Calculated properties

formula & space group & functional & result \\
\hline
CdHgTe₂ & P3m1, #156 & r2SCAN & computed band gap 0.17 eV \\
Ta₄WCN₄ & P3m1, #156 & PET-OMat-S (machine-learned potential) & lowest zone-centre optic mode frequency (negative when imaginary) 72.09 cm⁻¹ \\